| Formula | Space group | Method | Result |
|---|---|---|---|
| ZrTaFeRu | P4mm | DFT (r2SCAN) | per-atom electron population of the occupied Ru(4d) states 7.3; occupied Ru 4d band center relative to the Fermi level -3.04 eV |
| BiPdF6 | Fm-3m | DFT (r2SCAN) | per-atom electron population of the occupied Bi(6s) states 1.7; occupied Bi 6s band center relative to the Fermi level -8.37 eV; per-atom electron population of the occupied Bi(6p) states 0.9; occupied Bi 6p band center relative to the Fermi level -5.76 eV; per-atom electron population of the occupied Pd(4d) states 7.9; occupied Pd 4d band center relative to the Fermi level -2.96 eV |
| Rb3PrAc2S6 | C2/m | r²SCAN+rVV10 | per-atom electron population of the occupied Rb(4p) states 6.0; occupied Rb 4p band center relative to the valence band maximum -9.72 eV; per-atom electron population of the occupied Pr(5d) states 1.7; per-atom electron population of the occupied Ac(6d) states 1.8; per-atom electron population of the occupied Ac(5f) states 0.5; occupied Ac 5f band center relative to the valence band maximum -1.85 eV |
| Cs2AgVS4 | Fddd | r²SCAN+rVV10 | per-atom electron population of the occupied Cs(5p) states 6.0; occupied Cs 5p band center relative to the valence band maximum -7.83 eV; per-atom electron population of the occupied Ag(4d) states 9.7; occupied Ag 4d band center relative to the valence band maximum -3.63 eV; per-atom electron population of the occupied V(3d) states 3.8; occupied V 3d band center relative to the valence band maximum -2.53 eV |
| C$_{4}$H$_{10}$N$_{4}$O$_{2}$ | C2/c | r²SCAN+rVV10 | per-atom electron population of the occupied C(2p) states 3.0; occupied C 2p band center relative to the valence band maximum -5.52 eV; per-atom electron population of the occupied H(1s) states 0.6; occupied H 1s band center relative to the valence band maximum -5.49 eV; per-atom electron population of the occupied O(2p) states 4.4; occupied O 2p band center relative to the valence band maximum -3.49 eV |
| Li2PbHfF8 | I-4 | DFT (r2SCAN) | per-atom electron population of the occupied F(2p) states 5.6; occupied F 2p band center relative to the valence band maximum -2.85 eV |
| NaV(SO$_{4}$)$_{2}$ | C2/m | r²SCAN+U | per-atom electron population of the occupied V(3d) states 3.1; occupied V 3d band center relative to the valence band maximum -2.29 eV; per-atom electron population of the occupied S(3p) states 1.2; occupied S 3p band center relative to the valence band maximum -7.52 eV; per-atom electron population of the occupied O(2p) states 4.9; occupied O 2p band center relative to the valence band maximum -4.28 eV |
| TaCr$_{2}$B$_{6}$ | P6/mmm | DFT (r2SCAN) | per-atom electron population of the occupied Ta(5d) states 3.9; occupied Ta 5d band center relative to the Fermi level -4.87 eV; per-atom electron population of the occupied Cr(3d) states 5.0; occupied Cr 3d band center relative to the Fermi level -2.91 eV; per-atom electron population of the occupied B(2p) states 2.6; occupied B 2p band center relative to the Fermi level -6.14 eV |
| layered perovskite Ca$_{2}$Nb$_{2}$O$_{7}$ | P2$_{1}$ | DFT (r2SCAN) | per-atom electron population of the occupied Nb(4d) states 2.6; occupied Nb 4d band center relative to the valence band maximum -3.26 eV; per-atom electron population of the occupied O(2p) states 5.0; occupied O 2p band center relative to the valence band maximum -1.81 eV |
| La$_{5}$Ag$_{2}$Sb | I4/mcm | DFT (r2SCAN) | per-atom electron population of the occupied Sb(5s) states 1.5; occupied Sb 5s band center relative to the Fermi level -9.42 eV; per-atom electron population of the occupied Sb(5p) states 3.7; occupied Sb 5p band center relative to the Fermi level -2.73 eV |
| Y$_{6}$Pt$_{2}$Te$_{3}$S | C2/m | r²SCAN+rVV10 | per-atom electron population of the occupied Y(4d) states 2.0; occupied Y 4d band center relative to the Fermi level -3.01 eV; per-atom electron population of the occupied Pt(5d) states 8.9; occupied Pt 5d band center relative to the Fermi level -3.85 eV; per-atom electron population of the occupied Te(5s) states 1.7; occupied Te 5s band center relative to the Fermi level -12.13 eV |
| Y$_{6}$Co$_{2}$Pt | Immm | DFT (r2SCAN) | per-atom electron population of the occupied Y(4d) states 2.1; occupied Y 4d band center relative to the Fermi level -1.59 eV; per-atom electron population of the occupied Co(3d) states 7.9; occupied Co 3d band center relative to the Fermi level -1.79 eV; per-atom electron population of the occupied Pt(5d) states 9.0; occupied Pt 5d band center relative to the Fermi level -3.44 eV |
| CoAlOsO$_{6}$ | P$\bar{3}$1c | r²SCAN+U | per-atom electron population of the occupied O(2p) states 4.9; occupied O 2p band center relative to the Fermi level -4.14 eV |
| C$_{7}$H$_{12}$NO$_{5}$P | P$\bar{1}$ | r²SCAN+rVV10 | per-atom electron population of the occupied O(2p) states 4.9; occupied O 2p band center relative to the valence band maximum -4.02 eV; per-atom electron population of the occupied N(2p) states 3.9; occupied N 2p band center relative to the valence band maximum -8.06 eV |
| La$_{2}$SbSe$_{5}$ | Pbam | r²SCAN+rVV10 | per-atom electron population of the occupied La(5d) states 1.8; per-atom electron population of the occupied La(4f) states 0.2; occupied La 4f band center relative to the Fermi level -1.84 eV; per-atom electron population of the occupied Sb(5s) states 1.8; occupied Sb 5s band center relative to the Fermi level -8.89 eV; per-atom electron population of the occupied Sb(5p) states 2.5 |
| VNi2Al5 | I4/mmm | DFT (r2SCAN) | per-atom electron population of the occupied V(3d) states 4.2; occupied V 3d band center relative to the Fermi level -1.89 eV; per-atom electron population of the occupied Ni(3d) states 9.0; occupied Ni 3d band center relative to the Fermi level -2.69 eV; per-atom electron population of the occupied Al(3p) states 2.3; occupied Al 3p band center relative to the Fermi level -4.57 eV |
| MgAuGa$_{2}$ | Cmcm | DFT (r2SCAN) | per-atom electron population of the occupied Au(5d) states 9.5; occupied Au 5d band center relative to the Fermi level -5.87 eV; per-atom electron population of the occupied Ga(4s) states 1.3; occupied Ga 4s band center relative to the Fermi level -6.72 eV; per-atom electron population of the occupied Ga(4p) states 2.6; occupied Ga 4p band center relative to the Fermi level -3.83 eV |
| CaPdAgSn | F$\bar{4}$3m | DFT (r2SCAN) | per-atom electron population of the occupied Pd(4d) states 9.5; occupied Pd 4d band center relative to the Fermi level -2.75 eV; per-atom electron population of the occupied Ag(4d) states 9.8; occupied Ag 4d band center relative to the Fermi level -5.29 eV; per-atom electron population of the occupied Sn(5s) states 1.6; occupied Sn 5s band center relative to the Fermi level -7.54 eV |
| Y$_{8}$Pd$_{2}$Pt | C2/m | DFT (r2SCAN) | per-atom electron population of the occupied Y(4d) states 2.0; occupied Y 4d band center relative to the Fermi level -1.50 eV; per-atom electron population of the occupied Pd(4d) states 9.2; occupied Pd 4d band center relative to the Fermi level -3.38 eV; per-atom electron population of the occupied Pt(5d) states 8.9; occupied Pt 5d band center relative to the Fermi level -3.69 eV |
| InF$_{3}$ | Im$\bar{3}$ | DFT (r2SCAN) | per-atom electron population of the occupied In(5s) states 0.4; occupied In 5s band center relative to the valence band maximum -3.92 eV; per-atom electron population of the occupied In(5p) states 0.5; occupied In 5p band center relative to the valence band maximum -2.01 eV; per-atom electron population of the occupied F(2p) states 5.6; occupied F 2p band center relative to the valence band maximum -0.96 eV |
| Ti4InAlN2 | P-6m2 | DFT (r2SCAN) | per-atom electron population of the occupied Al(3p) states 2.4; occupied Al 3p band center relative to the Fermi level -2.93 eV; per-atom electron population of the occupied N(2p) states 4.1; occupied N 2p band center relative to the Fermi level -5.62 eV |
| Sr2YAlCr2O7 | Ima2 | r²SCAN+U | per-atom electron population of the occupied Y(4d) states 1.3; occupied Y 4d band center relative to the valence band maximum -4.04 eV; per-atom electron population of the occupied Al(3p) states 0.7; occupied Al 3p band center relative to the valence band maximum -4.61 eV; per-atom electron population of the occupied Cr(3d) states 4.4; occupied Cr 3d band center relative to the valence band maximum -1.77 eV |
| C$_{15}$H$_{10}$N$_{4}$O$_{2}$ | P$\bar{1}$ | r²SCAN+rVV10 | per-atom electron population of the occupied N(2p) states 3.2; occupied N 2p band center relative to the valence band maximum -4.60 eV |
| SrV$_{2}$O$_{6}$ | C2/m | DFT (r2SCAN) | per-atom electron population of the occupied V(3d) states 2.9; occupied V 3d band center relative to the valence band maximum -2.83 eV; per-atom electron population of the occupied O(2p) states 4.8; occupied O 2p band center relative to the valence band maximum -1.81 eV |